{"formula": "amorphous Ta₂O₅ with 4.7 OH groups/nm²", "case": "Al atom (in C3H8AlO2; bonded to 2 O, and to 2 O of the surface) of the adsorbed product of the step O-AlMe(OiPr)* + H2O → O-Al(OH)(OiPr)* + CH4 (earlier: AlMe2(OiPr) monomer binds at O-H and loses Me as CH4), adsorbate coverage of 0.79 per nm²", "xc": "r²SCAN+rVV10", "remark": "one small patch, and a learned potential made the glass; the surface is metastable, as it has a lower form; the product may have lower forms", "d_min(Al–O) [angstrom]": 1.72, "d_max(Al–O) [angstrom]": 1.73, "distance from adsorbate Al to the bonded surface O atom [angstrom]": 1.82, "height along the surface normal, measured from the adsorbate-free slab's topmost heavy atom [angstrom]": -0.3}
{"formula": "amorphous Si2N2O with 1.7 NH2, 3.4 OH and 3.4 NH per nm²", "case": "etch step (*NH)2(*O)Si(OH) + HCl(g) → (*NH)2(*O)SiCl + H2O(g) (HCl replacing OH), at the Si that starts bonded to O at 1.62, O at 1.66, N at 1.70 and N at 1.73 Å, whose 1.62 Å bond breaks, 1.18 nm² cell", "xc": "transition-state theory on RPBE//r²SCAN+rVV10", "remark": "r2SCAN+rVV10 missed its lab check on barriers; its edge-sharing tetrahedra may be unusually reactive; one patch of a glass that a learned potential made; one site of one small amorphous model; the surface is metastable, as it has a lower form", "log₁₀ of the barrier-crossing rate (s⁻¹ per free site) from the gas phase at 250 °C and 1 Torr": -11.7, "log₁₀ of the barrier-crossing rate (s⁻¹ per free site) from the gas phase at 600 °C and 1 Torr": -5.8}
{"formula": "reaction Sc(MeCp)3* → Sc(MeCp)2* + (MeCp)* on Al/Sc-terminated Al3Sc(111) precovered with 6.9 CH3 per nm²", "case": "2.03 nm² of surface per periodic cell", "xc": "harmonic transition-state theory on rev-vdW-DF2", "remark": "this method missed its lab check on clean surfaces' barriers; only an estimate, as no saddle converged; may be too fast, as any rise to the separated fragments isn't counted", "log10 k_fwd (s⁻¹) at 200 °C": -7.2, "log10 k_fwd (s⁻¹) at 300 °C": -3.8, "log10 k_fwd (s⁻¹) at 400 °C": -1.4, "log₁₀ of the reaction probability per gas-surface collision at 300 °C, without blocking by the layer": -18.0}
{"formula": "single In adatom at a square-microfacet (A-type) step on the Ag(111) surface", "xc": "transition-state theory on RPBE with r²SCAN+rVV10's prefactor", "remark": "the same calculation in r2SCAN+rVV10 missed its lab check on barriers", "k_edge per path for hopping along the step foot (T = 25 °C) [s⁻¹]": 6.5e+09, "k_edge per path for hopping along the step foot (T = 100 °C) [s⁻¹]": 2e+10, "k_edge per path for hopping along the step foot (T = 250 °C) [s⁻¹]": 7.6e+10}
{"formula": "diffusion of the pair of substitutional Si and a vacancy on Ni sites along the Σ7 (321)[-111] symmetric tilt grain boundary in CsCl-type NiAl", "xc": "r2SCAN meta-GGA", "remark": "not checked against measurements; a path might leave an antisite behind; the defect's lowest form includes an antisite, and might come apart", "minimum migration barrier over directions, relative to the bulk value [eV]": -0.51, "migration barrier in the easiest direction minus the bulk's, plus the segregation energy [eV]": -1.70}
{"formula": "α-Al2O3", "sg": "R-3c", "case": "Hf on Al's site next to Mg on Al's site, charge -1, spin 1/2, about C3 symmetry, nucleus: Al with 6 O at 1.85 to 1.98 Å, 5.07 Å from the atom with the most spin, mean of 3 alike", "xc": "r²SCAN on HSE06 geometries", "remark": "the isotropic part lacks core polarization", "isotropic hyperfine parameter a for ²⁷Al [MHz]": 5.40, "²⁷Al anisotropic hyperfine constant b (A∥ = a + 2b) [MHz]": 0.31}
{"formula": "α-quartz SiO₂(0001) surface with a geminal silanol density of 9.7 nm⁻²", "case": "ordered monolayer of the silanetriol C7H10O3Si (O-H* + R-Si(OH)3 → O-Si(OH)2R* + H2O, R = benzyl), 3.25 molecules/nm², 2 per cell", "xc": "BEEF-vdW on rev-vdW-DF2 geometries", "remark": "not checked against measurements; the silanes aren't cross-linked", "per-molecule reaction energy ΔEr (from the uncoated surface and gaseous reactant, ΔEr < 0 favorable) [eV]": -0.44}
{"formula": "reaction Cu(Me-amd)* → Cu* + Me-amd* on Al-terminated θ-CuAl2(001) precovered with 2.2 Me-amd per nm²", "case": "1.83 nm² cell, Me-amd: N,N'-dimethylacetamidinate", "xc": "harmonic transition-state theory on rev-vdW-DF2", "remark": "this method missed its lab check on clean surfaces' barriers; the layer has a lower arrangement that the search missed; the saddle has no imaginary mode on a rigid slab; the surface itself rearranges; any barrier to entering the layer is left out; may be too fast, as any rise to the separated fragments isn't counted", "log₁₀ of the reaction probability per gas-surface collision at 300 °C, without blocking by the layer": 0.0}
{"formula": "amorphous In-Ga-Zn-O (In:Ga:Zn = 4:1:1)", "case": "O atom (bonded to 1 In, 1 Ga and 1 Zn; 3.87 Å from the defect) at interstitial H (charge -1; as a hydroxyl; nearest metals Zn at 2.4 Å, In at 2.7 Å, In at 3.1 Å, Ga at 3.1 Å and Ga at 3.2 Å)", "xc": "r2SCAN meta-GGA", "remark": "such values missed their lab check; a learned potential made the glass; it may ionize in a larger cell; metals trap two of the electrons, and in HSE06 such forms are almost never as stable as charge +1; includes a lasting rearrangement of the glass", "¹⁷O quadrupolar coupling constant C_Q [MHz]": 5.75, "η (EFG)": 0.24}
{"formula": "(0001) surface of AlN, three quarters of its topmost aluminum atoms capped by OH and the remainder by H₂O, following adsorption of 4.0 HCl per square nanometer", "case": "simulation cell with a 1.00 nm² cross-section parallel to the surface", "xc": "r²SCAN+rVV10", "remark": "a rebuilt layer, which a real surface needn't reach; the polar slab has an unscreened field; the starting surface has a lower form", "mean Bader charge per added hydrogen atom bonded to 1 N [e]": 0.41, "mean H-N bond distance for added H coordinated to 1 N [angstrom]": 1.029}
{"formula": "the product complex of the gas-phase ligand exchange Mo(CH2CHCH2)4 + AlH3 → MoH(CH2CHCH2)3 + AlH2(CH2CHCH2)", "case": "singlet", "xc": "PBE0-D3(BJ)//ωB97X-D3(BJ)", "remark": "not checked against measurements", "ΔH_298 with respect to the isolated reactants [kJ/mol]": -152.2}
{"formula": "monoclinic zirconium dioxide", "sg": "P2₁/c", "case": "baddeleyite, a < b < c, β = 99°, uniaxial tensile stress along [010]", "xc": "r2SCAN meta-GGA", "minimum Zr–O distance at maximum stress among atoms that are neighbors in the unstrained crystal [angstrom]": 2.08, "maximum Zr–O bond length at peak stress (bonds as defined in the unstrained crystal) [angstrom]": 2.54, "d_min(O–O) at peak stress (neighbor pairs of the unstrained lattice) [angstrom]": 2.52, "maximum O-O distance at maximum stress among pairs that are neighbors at zero strain [angstrom]": 2.70}
{"formula": "metathesis reaction Sc(C₂H₅)Br₂ + Zn(C₂H₅)₂ → Sc(C₂H₅)₂Br + Zn(C₂H₅)Br in the gas phase", "xc": "collision-limit rate theory on PW6B95-D3(BJ)//ωB97X-D3(BJ)", "remark": "not checked against measurements; no saddle was found, and the real rate may be far lower", "log10 rate constant (upper bound, cm3 molecule-1 s-1, 100 °C, high-P limit)": -16.4, "log10 rate constant (upper bound, cm3 molecule-1 s-1, 200 °C, high-P limit)": -15.0, "log10 rate constant (upper bound, cm3 molecule-1 s-1, 300 °C, high-P limit)": -14.0, "log10 rate constant (upper bound, cm3 molecule-1 s-1, 400 °C, high-P limit)": -13.4}
{"formula": "polar orthorhombic (Pca21) ZrO2 with Mg on 3.12% of the cation sites, compensating vacancies on 1.56% of the O sites and uncompensated vacancies on 3.12% of the O sites", "case": "stress-free, one quasi-random Zr31MgO61 cell, single domain, axis 1 the long one and 3 along the polarization as counted from fluorite", "xc": "DFT-LDA", "remark": "not checked against measurements", "piezoelectric constant e31 [C m⁻²]": -0.33, "piezoelectric constant e32 [C m⁻²]": -1.29, "piezoelectric constant e15 [C m⁻²]": 0.07, "piezoelectric constant e24 [C m⁻²]": 0.99}
{"formula": "trigonal silicon nitride", "sg": "P31c", "case": "α-Si₃N₄-type structure, pulled along [2-1-10], all other stress components zero", "xc": "r2SCAN meta-GGA", "d(Si–N) of the most stretched bond at tensile strain ε = 0% [angstrom]": 1.739, "d(Si–N) of the most stretched bond at tensile strain ε = 1% [angstrom]": 1.747, "d(Si–N) of the most stretched bond at tensile strain ε = 2.5% [angstrom]": 1.759, "d(Si–N) of the most stretched bond at tensile strain ε = 5% [angstrom]": 1.780, "d(Si–N) of the most stretched bond at tensile strain ε = 7.5% [angstrom]": 1.805, "d(Si–N) of the most stretched bond at tensile strain ε = 10% [angstrom]": 1.833}
{"formula": "amorphous In-Ga-Zn-O (In:Ga:Zn = 1:3:6)", "case": "O atom (bonded to 1 In, 1 Ga and 2 Zn; 3.78 Å from the defect) at an O vacancy (charge +2; the missing O was bonded to 4 Zn; nearest metals Zn at 2.1 Å, Zn at 2.6 Å, Zn at 2.8 Å, Zn at 2.9 Å and Ga at 3.5 Å)", "xc": "LAK on r²SCAN geometries", "remark": "such values missed their lab check; a learned potential made the glass", "¹⁷O quadrupolar coupling constant C_Q [MHz]": -2.74}
{"formula": "CoCl₂(10-14) with a single CoCl₂ unit added", "case": "reaction Co* + Cl* + Hhfac(g) → Co(hfac)* + HCl(g) at the added Co atom (originally bonded to 4 Cl), simulation cell with a 1.49 nm² cross-section parallel to the surface", "xc": "rev-vdW-DF2//r²SCAN+rVV10", "remark": "not checked against measurements", "ΔE_uptake of the ligand [eV]": -0.45}
{"formula": "amorphous In-Ga-Zn-O (In:Ga:Zn = 5:1:6)", "case": "In atom (with a share of the trapped electrons; neighbours O at 2.18, 2.18, 2.20, 2.20 and 2.47 Å; nearest metal In at 2.89 Å; 1.91 Å from the defect) at an O vacancy (charge 0; the missing O was bonded to 2 In and 2 Zn; nearest metals In at 1.6 Å, In at 1.9 Å, Zn at 2.3 Å, Zn at 2.7 Å and Zn at 2.9 Å)", "xc": "LAK on r²SCAN geometries", "remark": "such values missed their lab check, which had only other elements; a learned potential made the glass", "quadrupole coupling constant C_Q of ¹¹⁵In [MHz]": 132, "η (EFG)": 0.68}
{"formula": "Sn-doped Pbcn HfO₂ (6.25 cat.% Sn)", "case": "film constrained in plane to the (001) net of the polar phase, biaxially strained by 0%, own lowest-energy orientation, alloy modeled by one Hf₃₀Sn₂O₆₄ SQS", "xc": "DFT-LDA", "remark": "not checked against measurements", "computed band gap Eg (counting any defect levels) [eV]": 4.18}
{"formula": "MoI₄* on Mo₃Si(110) (Si-terminated) with 7.4 Cl per nm² pre-adsorbed", "case": "1.35 nm² of surface per periodic cell", "xc": "rev-vdW-DF2", "remark": "the layer rearranges into a higher form than its reference, and a lower one may exist", "net Bader charge of the adsorbate [e]": 0.26, "adsorption-induced work function change [eV]": 0.03, "highest adsorbate normal-mode frequency (harmonic approximation) [cm⁻¹]": 218}
{"formula": "tetragonal SrTiO3", "sg": "I4/mcm", "case": "Au on Ti's site, charge 0, spin 1/2, about C1 symmetry, nucleus: O with 1 Ti at 1.95 Å, 1 Au at 1.99 Å and 3 Sr at 2.63 to 2.81 Å, 1.99 Å from the atom with the most spin", "xc": "r²SCAN on HSE06 geometries", "remark": "this charge is never the stable one; some of the distortion may be the host's own", "electric quadrupole interaction constant eQV_zz/h of O-17 [MHz]": -7.88, "net spin within the atom's Voronoi cell [electrons]": 0.024}
{"formula": "initially bare c-TaN(100), with 10.4 N per nm² each exchanged for 2 O", "case": "simulation cell with a 0.77 nm² cross-section parallel to the surface", "xc": "r²SCAN+rVV10", "remark": "a rebuilt layer, which a real surface needn't reach; r2SCAN+rVV10's magnetism here may be an artefact; the slab may be too thin; the starting surface has a lower form", "mean Bader charge per added oxygen atom bonded to 2 Ta [e]": -1.16, "mean O-Ta bond distance for added O coordinated to 2 Ta [angstrom]": 1.929}
{"formula": "zircon-type hafnium silicate", "case": "(Ti_Hf + P_Si) complex, defect charge +1, point group C2v", "xc": "HSE06 at r²SCAN's lattice", "mean separation of the defect's phosphorus atom from 4 neighbouring oxygen atoms [angstrom]": 1.539}
{"formula": "reaction Ru(cymene)(chd)* → Ru(cyclo[C(CH(CH3)2)CHCHC(CH2)CHCH])(chd)* + H* on Ru(0001) precovered with 5.0 O per nm²", "case": "1.59 nm² cell, chd: 1,3-cyclohexadiene, cymene: p-cymene", "xc": "rev-vdW-DF2", "remark": "this method missed its lab check on clean surfaces' barriers; any barrier to entering the layer is left out", "ETS − E(gas-phase reactant) [eV]": -1.13}
{"formula": "Ga-site vacancy close to the interface of SiO₂ on the polar Al₀.₂₅Ga₀.₇₅N faces", "case": "0.8 Å into the Al0.25Ga0.75N from interface 1, the metal face, (0001), of Al0.25Ga0.75N against SiO2, at a site bonded to 3 N + 1 O", "xc": "HISS", "remark": "one site in one model; shallow levels aren't counted; the defect moves or rebonds away from this site; includes a wider rearrangement of the stack", "equilibrium trap charge state with the Fermi level at Ev of Al₀.₂₅Ga₀.₇₅N [e]": 4, "stable charge state at the CBM of Al₀.₂₅Ga₀.₇₅N [e]": -3}
{"formula": "gaseous MoSF", "case": "name: fluorosulfidomolybdenum", "xc": "binary-encounter-Bethe (BEB) theory on G0W0 levels//ωB97X-D3(BJ)", "remark": "not checked against measurements", "electron collisional ionisation rate coefficient in a Maxwellian plasma with kT_e = 2 eV [m³/s]": 4.3e-16, "electron collisional ionisation rate coefficient in a Maxwellian plasma with kT_e = 3 eV [m³/s]": 3.1e-15, "electron collisional ionisation rate coefficient in a Maxwellian plasma with kT_e = 5 eV [m³/s]": 1.8e-14, "electron collisional ionisation rate coefficient in a Maxwellian plasma with kT_e = 10 eV [m³/s]": 8.1e-14}
{"formula": "aqueous-phase conversion of [Sr(C₅H₇O₂)(H₂O)₆]⁺ to [Sr(C₅H₇O₂)(OH)(H₂O)₅] with release of H⁺", "case": "ligand, in any protonation state: acetylacetonate", "xc": "PBE0-D3(BJ)/SMD//B3LYP-D4 with no outer waters and a literature proton hydration energy", "remark": "the same calculation in ωB97M-V/SMD missed its lab check; the method's mean absolute error on like measurements is 4.1 log units", "pK_a at 25 °C": 18.7}
{"formula": "Si–H bond cleavage by water, assisted by aqueous NH₃, in Si(SiH₃)(OH)₂-H (a cluster model of Si)", "case": "3 added explicit waters, c(etchant) = 1 mol/L, associative path instead of the lowest path located", "xc": "DLPNO-CCSD(T)/CBS//B3LYP-D4 plus ωB97M-V/SMD solvation", "remark": "this method missed its lab check", "ΔG‡ at 25 °C (maximum rise in G from the reactants or any prior minimum) [kJ/mol]": 84.6}
{"formula": "amorphous InGaZnO4 of low density (4.75 g/cm³)", "case": "O atom (bonded to 1 In, 1 Ga and 1 Zn; 2.98 Å from the defect) at an O vacancy holding two H (charge 0; as two H on metals; the missing O was bonded to 1 In and 3 Zn; nearest metals Zn at 1.8 Å, In at 1.9 Å, Zn at 2.0 Å, Zn at 3.2 Å and Zn at 3.2 Å)", "xc": "LAK on r²SCAN geometries", "remark": "such values missed their lab check; a learned potential made the glass; includes a lasting rearrangement of the glass", "¹⁷O quadrupolar coupling constant C_Q [MHz]": 3.89}
{"formula": "amorphous In-Ga-Zn-O (In:Ga:Zn = 2:3:1)", "case": "O atom (bonded to 2 In, 1 Ga and 1 Zn; 3.90 Å from the defect) at interstitial H (charge -1; as a hydroxyl; nearest metals In at 2.6 Å, Ga at 2.8 Å, In at 2.9 Å, Ga at 3.0 Å and In at 3.1 Å)", "xc": "r2SCAN meta-GGA", "remark": "not checked against measurements; a learned potential made the glass; metals trap two of the electrons, and in HSE06 such forms are almost never as stable as charge +1; includes a lasting rearrangement of the glass; without the cell's charged background, about 0.2 eV higher per unit of positive charge; with the core hole its sign may differ", "O 1s BE shift (initial state only) vs. mean O BE of the defect-free film [eV]": 0.08, "change in the atom's initial-state O 1s binding energy on introducing the defect [eV]": 0.22}
{"formula": "cubic ordered In₀.₂₅Al₀.₇₅As", "sg": "P-43m", "case": "Ta_In, alloy with ordered site occupancies", "xc": "DD-RSH-CAM", "remark": "a charge may not be stable", "lowest thermodynamically stable charge state [e]": -1}
{"formula": "Al(N(CH₃)₂)2F → Al(N(CH₃)₂)F + N(CH₃)₂ (all species adsorbed, Ni₂Al₃(10-11), Al termination)", "xc": "rev-vdW-DF2", "Al-N bond length in the transition state (breaking bond) [angstrom]": 2.88, "imaginary frequency of the transition state (magnitude, rigid slab) [cm⁻¹]": 118, "net charge on the adsorbate at the saddle point (Bader partitioning) [e]": -1.36, "zero-point energy correction to the forward activation energy [eV]": -0.06}